DFT results

| crystal | symmetry | system | theory | remark | result |
|---|---|---|---|---|---|
| a free-standing (10-10) film of 6 cation layers cut from wurtzite (P63mc) ZnO | - | at +2% biaxial strain, bare | r2SCAN+rVV10 | this method missed its lab check | interlayer relaxation between cation layers 1 and 2 relative to the bulk (numbered from the surface, averaged over both faces) -3.7 %; interlayer relaxation between cation layers 2 and 3 relative to the bulk (numbered from the surface, averaged over both faces) -0.6 %; interlayer relaxation between cation layers 3 and 4 relative to the bulk (numbered from the surface, averaged over both faces) -0.3 % |
| amorphous InGaZnO_x (In/Ga/Zn molar ratio 1/2/1) | - | H atom (neighbours Ga at 1.54 Å (which has 3 O); nearest O at 2.48 and 2.50 Å) at interstitial H (charge -1; as H on metal; nearest metals Ga at 1.5 Å, Ga at 2.7 Å, In at 2.8 Å, Ga at 3.0 Å and Ga at 3.0 Å) | HSE06 on r2SCAN geometries | such values missed their lab check, which had only other elements; a learned potential made the glass; usually not the lowest form at this charge; includes a lasting rearrangement of the glass | ²H QCC (C_Q) 0.081 MHz; ηQ 0.07 |
| NiSi(010) (clean surface, Pnma indexing, b = shortest axis) | - | surface Si atom (bonded to 4 Ni and Si, and to C of the adsorbate; 0.2 Å above the adsorbate-free surface's top heavy atom) beside intact adsorbed acetone, coverage = 0.89/nm2 | RPBE ΔSCF on r2SCAN+rVV10 geometries | its lab check passed, but had no case like this; the thin slab distorts; the surface is metastable, as it has a lower form | binding energy Eb of the silicon 2p3/2 level with respect to the Fermi energy after calibration to one experimental line 99.31 eV; Si 2p3/2 BE shift from the substrate signal -0.37 eV |
| a regular O atom near the interface of amorphous HfO2 on amorphous InGa3Zn2O8 | - | 5.8 Å into the amorphous HfO2 from interface 1, total charge +1, reaction: O-H → H on another O, sought towards the channel's middle | r2SCAN + transition-state theory with a kT/h prefactor | one path at one site in one model; not checked against measurements | log10 of the reverse-reaction rate per second with zero-point vibrational energy correction, 125 °C 10.1; log10 of the reverse-reaction rate per second with zero-point vibrational energy correction, 400 °C 11.5 |
| amorphous SiO2 with 4.1×10¹⁴ OH/cm² | - | reaction [C2H3O2]* + Mo(cht)(CO)3 → [C2H3O2]Mo(cht)(CO)2* + CO (Mo(cht)(CO)3 = tricarbonyl(cycloheptatriene)molybdenum) at a full inhibitor layer of acetic acid (bound by AcOH + OH* → C2H3O2* + H2O; 3.4 per nm²), less one molecule per cell,, 1.45 nm² supercell | HSE06-D3(BJ)//r2SCAN+rVV10 | not checked against measurements; one patch of a glass that a learned potential made; the slab has a lower form | energy change of reaction from isolated reactants to adsorbed products 0.53 eV; reaction energy from the separated reactants to the separated products 0.78 eV |
| amorphous InGaZnO4 of low density (4.75 g/cm³) | - | O atom (bonded to 4 Zn; 3.66 Å from the defect) at an O vacancy holding one H (charge -1; as H on metal; the missing O was bonded to 1 In and 3 Zn; nearest metals Zn at 1.7 Å, In at 2.0 Å, Zn at 2.3 Å, Zn at 3.1 Å and Zn at 3.2 Å) | r2SCAN | not checked against measurements; a learned potential made the glass; it may ionize in a larger cell; metals trap two of the electrons, and in HSE06 such forms are almost never as stable as charge +1; without the cell's charged background, about 0.2 eV higher per unit of positive charge; with the core hole its sign may differ | initial-state O 1s binding energy relative to the average for oxygen in the defect-free film 0.18 eV; initial-state O 1s core-level binding energy shift relative to the same atom in the defect-free structure 0.16 eV |
| gas-phase reaction AsH2(SH) → AsH + H2S | - | - | ωB97M(2)//PBE0-D3(BJ) | not checked against measurements; the products need a change of spin | enthalpy of activation, ΔH‡, at T = 298 K for one step 200.0 kJ mol⁻¹ |
| bare Mo(110) | - | reaction C5H7O2* + H2 → Hacac + H* at a full inhibitor layer of acetylacetone (enol) (bound by Hacac → C5H7O2* + ½ H2; 3.3 per nm²), 1.54 nm² cell, gas at 10 Pa | transition-state theory on r2SCAN+rVV10 | this method missed its lab check on layers' densities and losses; the loss may only thin the layer | log10 of the site-normalised net rate (s⁻¹) at 150 °C, parallel reactions not considered -6.8; log10 of the site-normalised net rate (s⁻¹) at 250 °C, parallel reactions not considered -4.1; log10 of the site-normalised net rate (s⁻¹) at 350 °C, parallel reactions not considered -2.9; log10 of the site-normalised net rate (s⁻¹) at 450 °C, parallel reactions not considered -2.2 |
| Pca2₁ HfO2 with 6.25% Sc on cation sites, compensated by vacancies on 1.56% of O sites | - | (001) epitaxial film, -3% biaxial strain, alloy modeled by one Hf30Sc2O63 SQS | r2SCAN | not checked against measurements | calculated bandgap energy (counting any defect levels) 3.91 eV |
| Si(110) terminated with 1 ML H (one per top Si atom) and loaded with 3.2 HCl/nm² | - | removal of one surface atom as SiCl2(g), 1.25 nm² surface cell | RPBE//r2SCAN+rVV10 | not checked against measurements; a rebuilt layer, which a real surface needn't reach; an upper bound | E_removal (easiest site found, any ligands from the surface) 0.80 eV |
| gas-phase ion-pair formation e⁻ + SiMe2Br2 → SiMeBr2⁺ + CH3⁻ + e⁻ | - | - | ωB97M-V//ωB97X-D3(BJ) | not checked against measurements | thermochemical onset at 0 K 10.96 eV |
| gaseous CH2=CHCN | - | name: acrylonitrile | B2GP-PLYP-D3(BJ)//ωB97X-D3(BJ) | not checked against measurements; more diffuse functions might bind the anion more; the ion is at best metastable | first VDE of the corresponding monoanion 0.01 eV |
| Ru (elemental ruthenium) | P63/mmc, #194 | [-12-10]-oriented step edge, as found on vicinal surfaces inclined toward (0001), on the (10-11) face, one-layer step derived from non-reconstructed vicinal (20-23), 10.8 Å terraces capped by a narrowly spaced plane pair, energetically preferred edge termination at the PBEsol level, its lowest-coordination site being Ru with 7 nearest neighbors | r2SCAN+rVV10 on rescaled PBEsol geometries | such dipoles came out smaller than the few measured ones | step-induced dipole moment μ per edge repeat (μ > 0 lowers the work function) 0.182 D |
| amorphous indium zinc oxide with an atomic In:Zn ratio of 5:1 | - | O atom (bonded to 4 In; 2.96 Å from the defect) at an O vacancy holding one H (charge +1; as H on metal; the missing O was bonded to 3 In; nearest metals In at 2.1 Å, In at 2.3 Å, In at 2.5 Å, In at 3.1 Å and In at 3.2 Å) | LAK on r2SCAN geometries | such values missed their lab check; a learned potential made the glass | C_Q(¹⁷O) -2.35 MHz |
| step in which adsorbed Ti(NH2)F3 and adsorbed H react to give adsorbed Ti(NH2)F2 and adsorbed HF on N/Ti-terminated TiN(100) | - | - | RPBE//rev-vdW-DF2 | freeing the products takes more than this barrier; a reactant or product has no intact minimum | barrier height from the separately adsorbed reactants 1.97 eV |
| Al2SiO5 (amorphous) | - | reaction Al-O + HF → Al-F + H-O of one molecule with one Al-O bond, for one representative 1.75 Å Al–O bond, attacked Al coordinated by 4 O, leaving O by 3 Al, at 93° and 146° to the breaking bond | transition-state theory on r2SCAN+rVV10 | not checked against measurements; a learned potential made the glass; other bonds change too; may be several orders of magnitude too high; the search is unsure in glasses with a metal; rough, as the saddle's unstable mode wasn't resolved; a higher saddle may lie on the way; no tunnelling or back reaction | lg k at 25 °C (rate constant k in s⁻¹, reactant molecule already beside the bond) -10.1; log10 of the reaction rate per bond in s⁻¹ at 25 °C, in equilibrium with the gas at 1 bar -10.1 |
| the gas-phase dissociative ionization e⁻ + Mo(cod)(CO) → Mo(cod) + CO⁺ + 2 e⁻ | - | cod: 1,5-cyclooctadiene | B2GP-PLYP-D3(BJ)//ωB97X-D3(BJ) | not checked against measurements | thermochemical onset at 0 K 15.83 eV |
| the Σ9 (114)[1-10] symmetric tilt grain boundary in bcc W | - | pulled along its normal at 0 K with the lateral lattice held, 34-site bicrystal 4.5 Å across at its narrowest with boundaries 13 Å apart, 520 eV cutoff, strain counted from the clean bicrystal's length | r2SCAN | not fully relaxed | radius of the largest cavity at a strain of 15%, from its centre to the nearest nucleus 2.7 Å; largest lateral slip between neighbouring atoms (at 15% strain) 0.4 Å |
| solid Ni(C10H20N3S2)2 (C10H20N3S2 has SMILES CCN(CC)C(=S)N=C([S-])N(CC)CC) | - | molecular crystal, space group P-1, 2 formula units per primitive cell | rev-vdW-DF2 | this method missed its lab check on differences between like compounds; probably too high, as the crystal has no thermal expansion or disorder; a very soft mode may overstate the entropy and pressure | ΔS_subl (T = 298 K, P = 1 bar) 314 J/(mol K) |
| Ruddlesden-Popper Sr3Ti2O7 with Sr-site Pb substitution (x = 1/2 per formula unit) | - | stress-free, space group P1, the ideal Ruddlesden-Popper cell's axes a ≤ b | r2SCAN+rVV10 | not checked against measurements; the cell is polar, so this may be a frozen ferroelectric's response; includes local shifts around the defects | ionic contribution to the polarization based on formal charges 7.3 μC/cm² |
| an O vacancy near the interface of amorphous Al2O3 on amorphous InGaZnO4 | - | 0.2 Å into the amorphous InGaZnO4 from interface 1, total charge 0, reaction: the O vacancy + H2 → 2 H on its cations | r2SCAN | one path at one site in one model; more than one step, with one saddle converged; only H's modes are counted, with one too many at the saddle; not checked against measurements | ΔE_ZPE‡ (forward, H) -0.092 eV; forward-barrier shift from zero-point motion with deuterium -0.065 eV; ΔE_ZPE,rev (H) -0.103 eV; ZPE(transition state) − ZPE(final state) for deuterium -0.073 eV; reaction ZPE change, products minus reactants, with ¹H 0.011 eV; zero-point vibrational energy (ZPVE) correction to the energy of reaction, deuterium case 0.007 eV |
| fluorosilicate glass (SiOF) with 7% F (modelled as Si36F8O68) | - | reaction Si-O + H2O → Si-OH + H-O of one molecule with one Si-O bond, at one 1.63 Å bond picked for a low transition state and for a low product, with the attacked Si bonded to 4 O, and the leaving O to 2 Si at an angle of 123° to the bond, at the transition state | r2SCAN+rVV10 | the glass is a bond-switching model | ν_imag (rest of the glass frozen) 657 1/cm; internuclear distance r between the attacked silicon and the leaving oxygen 2.06 Å; Si–O distance (attacked atom to the molecule's O) 1.76 Å; distance of the transferred hydrogen atom from the molecule's oxygen atom 1.12 Å; O···H distance (leaving atom to transferred atom) 1.31 Å |
| gas-phase dissociation GeMe2(NMe2) → GeMe2 + NMe2 | - | - | r2SCAN-D4//ωB97X-D3(BJ) | not checked against measurements; a structure keeps a stray imaginary mode | BDE at 0 K 2.04 eV |
| Rh (elemental rhodium) | Fm-3m, #225 | step edge parallel to [010] between (100) terraces, unreconstructed, monatomic step, from vicinal (501), terrace width 9.4 Å | LDA on rescaled PBEsol geometries | the same calculation in r2SCAN+rVV10 missed its lab check | step formation energy E_step per unit cell along the step 503 meV; step formation energy β per unit length 133.9 meV/Å |
| vacancy-compensated Al-doped ZrO2 (monoclinic, P21/c) with 6.25% Al on cation sites and 1.56% vacancies on O sites | - | epitaxial constraint: polar phase (001), biaxial strain -2%, orientation of lowest energy for this phase, 1 SQS, Zr30Al2O63 | r2SCAN+rVV10 | - | effective coordination of Al atoms 5.2; mean bond length of aluminum atoms 1.918 Å; effective coordination of Zr atoms 6.5; mean bond length of zirconium atoms 2.118 Å; effective coordination of O atoms 3.3; mean bond length of oxygen atoms 2.104 Å |
| macedonite (lead(II) titanate) | - | yttrium replacing titanium (YTi) | DD-RSH-CAM | not converged with the cell's size; this method missed its lab check | acceptor level (0/-) above Ev 0.45 eV; acceptor level (0/-) below Ec 3.43 eV |
| Ta4N3 | I4/mmm | interstitial Ru, an ordered alloy | RPBE on r2SCAN geometries | not checked against measurements | solution energy of Ru relative to bulk Ru 5.71 eV |
| loss of Br⁻ from gaseous SnFBr2⁻ to give SnFBr | - | - | ωB97M-V//ωB97X-D3(BJ) | not checked against measurements | dissociation energy at 0 K 2.03 eV |
| gas-phase reaction SnMe3(OPh) → SnMe3 + OPh | - | - | a collision-limit estimate on r2SCAN-D4//PBE0-D3(BJ) | not checked against measurements | log₁₀ of the upper-bound high-pressure-limit rate coefficient in s⁻¹ at 200 °C -11.0; log₁₀ of the upper-bound high-pressure-limit rate coefficient in s⁻¹ at 300 °C -5.8; log₁₀ of the upper-bound high-pressure-limit rate coefficient in s⁻¹ at 400 °C -2.1 |
| an isolated pair of neutral Pd and W atoms | - | lowest electronic state found, relative to the separate atoms | scalar-relativistic PBE0 | not checked against measurements; lacks spin-orbit coupling, which matters here | interaction energy at a separation of 1.8 Å 2.801 eV; interaction energy at a separation of 2 Å -0.467 eV; interaction energy at a separation of 2.2 Å -1.595 eV |
| Au | Fm-3m | in tension along [100], other stresses relaxed | r2SCAN | past the first instability in r2SCAN | stored elastic energy at 10% elongation 22.9 meV atom⁻¹; stored elastic energy at 12.5% elongation 37.3 meV atom⁻¹; stored elastic energy at 15% elongation 55.2 meV atom⁻¹; stored elastic energy at 17.5% elongation 76.4 meV atom⁻¹; stored elastic energy at 20% elongation 100.5 meV atom⁻¹; stored elastic energy at 22.5% elongation 127.0 meV atom⁻¹ |
| hydroxylated ZrO2 (monoclinic) (-111), 4.5 bridging OH/nm^2 | - | reaction O-Zr(NMe2)3* + H2O → O-Zr(NMe2)2(OH)* + HNMe2 (co-reactant's ligand exchange; following O-H* + Zr(NMe2)4 → O-Zr(NMe2)3* + HNMe2; the grafted Zr is bonded to two O of the surface), 1.33 nm² surface cell | rev-vdW-DF2//r2SCAN+rVV10 | not checked against measurements | adsorption energy before reaction (negative if bound) -1.10 eV; reaction energy from separated reactants to separated products -0.68 eV; energy of reaction from isolated reactants to isolated products, at the best site identified -0.81 eV; reaction energy excluding product desorption (separated reactants to adsorbed products) -0.81 eV; product desorption energy 0.13 eV |